Within r²SCAN+rVV10, a Cr-for-Ta substitution (CrTa) in β-Ta2N (1 out of 18) (remark: doubtful: it includes the strain energy of another functional's geometry) is found to have a substitution energy of 1.42 eV.
Within PBEsol, a Pb-for-Bi substitution (PbBi) (next to 1 Bi, 6 Ca and 1 Zn) in triclinic Bi3 Ca2 Zn2 (No. 2) (1 out of 12) is found to have a substitution energy of 0.36 eV.
Within BEEF-vdW, a Zn-for-Pt substitution (ZnPt) in tetragonal Al3 Ni1 Pt2 (No. 115) (1 out of 8) (remark: doubtful: it includes the strain energy of another functional's geometry) is found to have a substitution energy of 2.14 eV.
A Pb-for-Si substitution (PbSi) (site 3 of 3) in orthorhombic Ga1 Ir3 Si4 Y2 (No. 21) (1 out of 12) was studied in r²SCAN+rVV10 (remark: doubtful: it includes the strain energy of another functional's geometry), where its substitution energy equals 1.59 eV.
Within HSE06, a Mg-for-Ag substitution (MgAg) (next to 10 Ag and 2 Pd) in trigonal Ag7 Pd2 (No. 162) (1 out of 21) (remark: doubtful: it includes the strain energy of another functional's geometry) is found to have a substitution energy of -0.71 eV.
Within r²SCAN+SOC, a Ga-for-Sn substitution (GaSn) (site 1 of 2) in orthorhombic Au1 In3 Ni6 Sn2 (No. 25) (1 out of 4) (remark: doubtful: it includes the strain energy of another functional's geometry) is found to have a substitution energy of -0.12 eV.
A Ni-for-Au substitution (NiAu) (8-fold site) in monoclinic Ag2 Au9 Sr3 (No. 12) (1 out of 18) was studied in HSE06, where its substitution energy equals 0.87 eV.
An Au-for-vanadium substitution (Au(V)) in scheelite-type YVO4 (1 out of 4) was studied in r²SCAN (remark: doubtful), where its substitution energy equals 12.64 eV.
Hf substituting for Ta in TaRh (P4/nmm) (1 in 16) was studied in r²SCAN, where its substitution energy equals -0.19 eV.
Within LDA, a Zn-for-Li substitution (ZnLi) (site 2 of 3) in rhombohedral Li7 O6 Ta1 (No. 146) (1 out of 14) (remark: doubtful: it includes the strain energy of another functional's geometry) is found to have a substitution energy of 4.12 eV.
Within r²SCAN, a Si-for-Ge substitution (SiGe) in tetragonal Al2 Ba1 Ge2 (No. 139) (1 out of 10) (remark: doubtful: it includes the strain energy of another functional's geometry) is found to have a substitution energy of 0.32 eV.
Zr substituting for Nb in Nb3Rh (Pm-3n) (1 in 24) was studied in r²SCAN, where its substitution energy equals -0.03 eV.
A Pb-for-In substitution (PbIn) in trigonal Al5 In1 P3 Sb3 (No. 156) (1 out of 4) was studied in mBEEF (remark: doubtful: it includes the strain energy of another functional's geometry), where its substitution energy equals 0.99 eV.
A K-for-Y substitution (KY) (site 2 of 4) in rhombohedral Ba3 O9 Y4 (No. 146) (1 out of 8) was studied in MACE-MPA-0+D3(BJ) (machine-learned potential) (remark: doubtful), where its substitution energy equals 7.72 eV.
A Zr-for-Ti substitution (ZrTi) in Ti2GaN MAX phase (1 out of 16) was studied in PBEsol, where its substitution energy equals 0.46 eV.
A N-for-S substitution (NS) (next to 3 Mo) in monoclinic Mo3 S2 Se6 Ti1 (No. 8) (1 out of 4) was studied in r²SCAN+SOC (remark: doubtful: it includes the strain energy of another functional's geometry), where its substitution energy equals 1.80 eV.
Within r²SCAN, a Ta-for-Lu substitution (Ta(Lu)) in scheelite LuVO4 (1 out of 4) is found to have a substitution energy of 3.19 eV.
A Sb-for-Bi substitution (SbBi) in cubic Bi1 Pt1 Se1 (No. 198) (1 out of 8) was studied in PET-OMAD-S (machine-learned potential), where its substitution energy equals -0.21 eV.
Within r²SCAN+SOC, Ta substituting for Zr in Rb2Ag2ZrS2Se2 (C2) (1 in 4) (remark: doubtful: it includes the strain energy of another functional's geometry) is found to have a substitution energy of 2.85 eV.
A P-for-O substitution (PO) (5-fold site) in orthorhombic Cd2 O4 Sn1 (No. 55) (1 out of 16) was studied in HSE06 (remark: doubtful: it includes the strain energy of another functional's geometry), where its substitution energy equals 5.15 eV.
Within optPBE-vdW, a Sb-for-Se substitution (SbSe) in orthorhombic Cd3 S2 Se2 Zn1 (No. 35) (1 out of 8) (remark: doubtful: it includes the strain energy of another functional's geometry) is found to have a substitution energy of 2.30 eV.
Within PBEsol, a Fe-for-Ta substitution (FeTa) in double perovskite Sr2AlTaO6 (No. 225) (1 out of 4) (remark: doubtful: two programs disagree under PBEsol) is found to have a substitution energy of 7.18 eV.
Within PBEsol, a Zn-for-Cu substitution (ZnCu) (next to 3 Au, 5 In and 6 Ni) in trigonal Au1 Cu2 In4 Ni5 (No. 156) (1 out of 6) is found to have a substitution energy of -0.17 eV.
Within SevenNet-l3i5 (machine-learned potential), a Ta-for-Pd substitution (TaPd) in L12 FePd3 (No. 221) (1 out of 24) is found to have a substitution energy of -0.72 eV.
Within r²SCAN, La substituting for Ce in CeFe2P2 (I4/mmm) (1 in 5) is found to have a substitution energy of 0.15 eV.
Ta substituting for W in C14 Be2W (P63/mmc) (1 in 12) was studied in HSE06 (remark: doubtful: it includes the strain energy of another functional's geometry), where its substitution energy equals 0.16 eV.
Br substituting for Se (6-fold site) in Nb3Se4 (P63/m) (1 in 24) was studied in PET-OMat-S (machine-learned potential), where its substitution energy equals 1.12 eV.
Within PBEsol, a Zn-for-Si substitution (ZnSi) in tetragonal Ba3 O5 Si1 (No. 140) (1 out of 4) is found to have a substitution energy of 8.38 eV.
Within HSE06, an Ag-for-Cu substitution (AgCu) (site 1 of 2) in enargite-type Cu3PSe4 (1 out of 12) (remark: doubtful: it includes the strain energy of another functional's geometry) is found to have a substitution energy of 0.20 eV.
Within PBEsol, a Sn-for-Mn substitution (SnMn) in rhombohedral F6 Mn1 Ni1 (No. 148) (1 out of 4) is found to have a substitution energy of -0.42 eV.
A Si-for-Pb substitution (SiPb) in α-PbO2 (1 out of 8) was studied in LDA (remark: doubtful: it includes the strain energy of another functional's geometry), where its substitution energy equals -4.79 eV.
Within LDA, a Sn-for-In substitution (SnIn) (next to 1 As and 3 Sb) in rhombohedral Al1 As2 In3 Sb2 (No. 160) (1 out of 12) (remark: doubtful: it includes the strain energy of another functional's geometry) is found to have a substitution energy of 0.53 eV.